Calculated properties

Formula, Symmetry, System, Method, Remark, ΔE_f [eV atom⁻¹]
orthorhombic Br10RbS2Ta2Tl3, Pmm2, -, vdW-DF3-opt2, doubtful: it includes the strain energy of another functional's geometry, -1.2
tetragonal Al4Rh5Zr, P4/mmm, -, LDA, doubtful: it includes the strain energy of another functional's geometry, -1.0
orthorhombic CdHg6SeTe6, Imm2, -, HSE06, -, -0.3
orthorhombic CNb3, Pmmn, -, PET-MAD-S 1.6 (machine-learned potential), -, -0.4
Ti5Al, Cmmm, -, PBEsol, -, -0.2
hexagonal BiSe2Ti, P-6m2, -, PBEsol, -, -0.8
TiCoAl4, Amm2, -, MACE-MPA-0 (machine-learned potential), -, -0.3
cubic AgBiSn, F-43m, -, LAK, -, 0.2
Ti4InGeN2, P-6m2, -, vdW-DF3-opt1, doubtful: it includes the strain energy of another functional's geometry, -1.3
tetragonal NbO4V, I4_1/a, -, WC, doubtful: it includes the strain energy of another functional's geometry, -2.5
monoclinic Ca2MnO16Re3, Cm, -, r²SCAN+D3(BJ), -, -2.0
MgSb2F8, C2/m, "sheet, 1 layer", rVV10, -, -2.7